Calculated properties

PET-OMAD-S (machine-learned potential) gives Al3P2As (space group P3m1, No. 156) ((0001) in-plane biaxial strain of -2.4%) a volume of 20.5 Å³/atom.